DFT results

Compound & Space group & Theory & Remark & Result \\
\hline
lukechangite Na3Ce2(CO3)4F & - & r²SCAN+U & has imaginary modes; without LO-TO splitting & highest optical phonon frequency at Γ 1494 1/cm \\
As2 Se2 Te1 & C2/m & HSE06+SOC & - & intrinsic S(600 K) along the σ_max axis -684 μV K⁻¹; intrinsic S(900 K) along the σ_max axis -485 μV K⁻¹; intrinsic Seebeck coefficient along the second most conductive axis at 600 K -364 μV K⁻¹; intrinsic Seebeck coefficient along the second most conductive axis at 900 K -298 μV K⁻¹; intrinsic S at T = 600 K along the principal axis with the smallest σ 575 μV K⁻¹; intrinsic S at T = 900 K along the principal axis with the smallest σ 215 μV K⁻¹ \\